Computed values

Compound & Space group & Case & Theory & Result \\
\hline
W & Pm-3n & Mn migration by the vacancy mechanism, on W's site, paired with a vacancy of W & RPBE on r2SCAN geometries & μ(Mn) in the lowest-energy state 1.51 Bohr magnetons \\
hexagonal Ru & P6$_{3}$/mmc, #194 & Mn impurity on the (0001) surface, Mn incorporated substitutionally in the Ru edge row of the close-packed B ledge (triangular riser), line density 1/(8.1 Å), unreconstructed (01$\bar{1}$9) vicinal face, terraces of mean width 10.5 Å bounded alternately by A and B ledges & RPBE on rescaled PBEsol geometries & Mn site moment, m(Mn) 3.5 Bohr magnetons \\